Computed values

SnCuO2 (P4mm) by PBE+D3(BJ) => mean atomic volume 15 Å^3/atom